CuPt-ordered InP₀.₅As₀.₅, (112̄0) surface, thickness t = 8.5 Å by r2SCAN meta-GGA -> calculated electronic band gap 1.38 eV